Calculated properties

Task: estimate the rev-vdW-DF2 result for the reaction Ir(MeCp)(chd)* → Ir(MeCp)* + chd* on Ir(111) precovered with 5.6 NH per nm² (1.61 nm² cell, chd: 1,3-cyclohexadiene) (remark: the layer has a lower arrangement that the search missed; the search may have missed a lower arrangement of the layer; a lower path, on which other bonds change too, may exist; DFT didn't follow the whole path).
Answer: Ir-C bond length in the transition state (breaking bond) 2.67 Å, imaginary frequency of the transition state (magnitude, rigid slab) 114 cm-1, transition-state net Bader charge of the adsorbate 0.46 e and ΔE$_{ZPE}$‡ for the forward reaction -0.09 eV

Task: estimate the r²SCAN + transition-state theory with a kT/h prefactor result for a near-interface N-Si2 dangling bond in the Si$_4$O$_5$N$_2$/Si(001) system (3.7 Å into the amorphous Si4O5N2 from interface 2, total charge +1, reaction: N-H → bare N + H on a nearby anion) (remark: one path at one site in one model; a carrier stays in the bands, so the reacting atoms have another charge; not checked against measurements).
Answer: lg(k$_f$/s⁻¹), ZPE-corrected, at 125 °C -23.4 and lg(k$_f$/s⁻¹), ZPE-corrected, at 400 °C -8.3

Q: What does r2SCAN give for an O atom (bonded to 3 In and 1 Zn; 3.84 Å from the defect) at an O vacancy holding one H (charge +1; as H on metal; the missing O was bonded to 2 In and 2 Zn; nearest metals Zn at 1.9 Å, Zn at 1.9 Å, In at 2.1 Å, In at 2.5 Å and Zn at 3.7 Å) in amorphous In-Ga-Zn-O (In:Ga:Zn = 3:1:1) (remark: not checked against measurements; a learned potential made the glass; without the cell's charged background, about 0.2 eV higher per unit of positive charge; with the core hole its sign may differ)?
A: The O 1s binding energy shift in the initial-state approximation, relative to the O mean in the pristine film is 0.38 eV and the initial-state chemical shift of the O 1s XPS binding energy from the same atom's defect-free value is -0.01 eV.

Task: estimate the r²SCAN molecular dynamics result for one impact of a neutral 50 eV Ar atom on Si(111) surface terminated by one H per top-layer Si, after replacement of 7.8 per nm² of the H by F (incident along the normal, aimed at a point 0.1 Å from the highest Si atom, on a line that passes 0.10 Å from F 1.6 Å above the top and 0.10 Å from Si at the top, slab at 0 K, at the moment of the greatest force on the projectile) (remark: one trajectory, not a mean).
Answer: F$_{net}$ on the projectile 51.4 eV/Å, distance between the projectile and the nearest F atom 1.27 Å and instantaneous projectile kinetic energy 15.98 eV

Task: estimate the r²SCAN+rVV10 result for a single adsorbed nickel atom on (111)-oriented copper strained 3% in biaxial tension.
Answer: minimum adatom–Cu distance at the TS of the lowest-barrier hop 2.28 Å, height h at the TS of the most favorable hop, above the top atom of the clean surface 1.73 Å, net atomic charge from Bader analysis at the saddle of the easiest hop 0.07 e and absolute Hirshfeld spin moment of the adatom at the saddle point of the easiest hop 1.06 μB

Task: estimate the r²SCAN on HSE06 geometries result for the Ca$_{\mathrm{Ga}}$–V$_{\mathrm{O}}$ pair in monoclinic gallium(III) oxide (charge +3, spin 1, on the Ga site with 4 O at a mean 1.84 Å and the O site with 3 Ga at a mean 1.91 Å, about C1 symmetry, nucleus: Ga with 4 O at 1.81 to 1.91 Å, 1.91 Å from the atom with the most spin, mean of 2 alike) (remark: the isotropic part lacks core polarization; in a test radical the isotropic part was over 25% off the all-electron value).
Answer: Fermi contact term for ⁶⁹Ga -37.8 MHz and ⁶⁹Ga anisotropic hyperfine parameter b (A∥ = a + 2b) -0.68 MHz

Q: What does HSE06 give for an Au$_{\mathrm{i}}$ center in wurtzite gallium(III) nitride (charge 0, spin 1/2, about C1 symmetry, nucleus: Ga with 2 N at 1.90 to 1.91 Å, 1 Au at 2.29 Å and 3 Ga at 2.50 to 2.72 Å, part of the defect and with the most spin) (remark: the isotropic part lacks core polarization)?
A: The ⁶⁹Ga principal hyperfine coupling constant (smallest in magnitude) is 2889 MHz, the intermediate-magnitude principal value of the ⁶⁹Ga hyperfine tensor is 2891 MHz and the gallium-69 hyperfine parameter along the principal axis of strongest coupling is 3164 MHz.

Q: What does HSE06 give for the C$_{\mathrm{Ge}}$–H$_{\mathrm{i}}$ pair in diamond-cubic germanium (at the measured lattice, charge 0, spin 1/2, about C3v symmetry, nucleus: Ge with 4 Ge at 2.41 to 2.45 Å, 2.41 Å from the atom with the most spin, mean of 3 alike) (remark: the isotropic part lacks core polarization)?
A: The ⁷³Ge Fermi contact hyperfine interaction is 3.49 MHz and the b(⁷³Ge) (hyperfine tensor with A∥ = a + 2b) is -0.76 MHz.

Q: What does r²SCAN+rVV10//rev-vdW-DF2 give for the reaction Al(CH3)3Cl* → Al(CH3)2Cl* + CH3* on Al/Cu-terminated θ-CuAl2(101) (remark: this method puts whole depositions too far uphill)?
A: The reaction energy for separately adsorbed reactants and products is -0.96 eV.

Task: estimate the RPBE ΔSCF on r²SCAN+rVV10 geometries result for a Si atom (bonded to 3 H and N, and to 2 Mo of the surface) of intact adsorbed SiH3(NEt2) on bare Mo(110) slab (coverage 0.89 per nm²) (remark: its lab check passed, but had no case like this; at best metastable, as a reacted form is lower).
Answer: binding energy of the Si 2p3/2 photoemission line (zero at the Fermi level, calibrated using one measured line) 100.33 eV

Task: estimate the rev-vdW-DF2 result for the band of the Si-O stretch of O bonded to Hf and Si (mixed with the Hf-O stretch of O bonded to Hf and Si; one mode per cell) at the reacting site before the step Hf-O-H* + AlMe3 → Hf-O-AlMe2* + CH4 (earlier: HfCl4 binds at O-H and loses Cl as HCl, then H2O replaces the grafted group's Cl with OH, releasing HCl (three times)) on (101) surface of α-cristobalite SiO$_2$ with 4.9 Q³ silanols/nm² (1.6 nm² cell) (remark: such values missed their lab check in r2SCAN+rVV10).
Answer: harmonic vibrational frequency 1020 cm-1

Task: estimate the r²SCAN on r²SCAN+rVV10 geometries result for a Cl atom (bonded to Al, and to Ta of the surface) of intact adsorbed AlMe2Cl on structurally distorted (100)-oriented cubic TaN with a bare surface (coverage 0.65 per nm²) (remark: the thin slab distorts; the surface is metastable, as it has a lower form).
Answer: Bader atomic charge q(Cl) in the electronic ground state -0.79 e, Cl Bader charge (core-hole state, incl. hole charge) -0.08 e and extra electrons in the adsorbate's Bader volumes with the core hole relative to the ground state (overestimate of charge transfer) 0.31